Computed values

Q: What does HSE06-D3(BJ)//r2SCAN+rVV10 with a CCSD(T) cluster correction give for the etch step (*O)3Si(OCH3) + H2O(g) → (*O)3Si(OH) + CH3OH(g) (H2O replacing OCH3) on α-cristobalite SiO₂(101) at 4.9 OCH₃/nm² (cell area 1.63 nm²) (remark: r2SCAN+rVV10 missed its lab check on barriers)?
A: The reaction barrier measured from the adsorbed initial state is 1.67 eV, the ETS (relative to separated reactants) is 1.27 eV and the reverse activation barrier with respect to the adsorbed final state is 1.44 eV.